With r2SCAN meta-GGA, we obtain for CrFeCoGe(011) [Imm2] (Co-terminated, with Cr beneath and, on the other side, Ge-terminated, with Fe beneath) a mean surface excess energy per unit area of 2.32 J m⁻² and an azimuthally averaged mean surface stress (tensile > 0) of 0.8 N/m.

Calculations on the random-alloy phase of Pb0.633Zn0.367Te [Fm-3m] with HSE06 hybrid DFT (remark: The cell didn't keep the structure that is given, since its atoms moved up to 1.5 Å from their sites, so its values are those of a distorted form) yield a calculated band gap of 1.40 eV.

With CCSD(T) embedded in RPA+, we obtain for Ti-vacancy-assisted migration of Ti-site Ta in rutile TiO2 (3- charge state) (remark: this method missed its lab check) an energy barrier to migration along [0 0 1] of 2.22 eV.

With HSE06 hybrid DFT, we obtain for a Ge atom occupying an As lattice site (GeAs) in Ba2AsSe3Br [Pnma] a (+1/0) thermodynamic transition level above the valence band edge of 0.40 eV, a (+1/0) thermodynamic transition level below the conduction band edge of 2.19 eV, a (0/-1) thermodynamic transition level above the valence band edge of 0.92 eV and a (0/-1) thermodynamic transition level below the conduction band edge of 1.67 eV.